First-principles data

A Ti dopant on a Mg site next to a B dopant on a Mg site in rock salt MgO (charge state +3) was studied in r2SCAN meta-GGA (remark: such values missed their lab check, which had only other elements), where its Mg 2p ΔBE (initial state, defective minus perfect crystal, 2-atom average at 3.6 Å from the defect center) equals 1.29 eV and its initial-state shift in Mg 2p core-electron binding energy (ΔCEBE) from its perfect-crystal value, for a single atom 4.2 Å from the defect center equals 1.28 eV.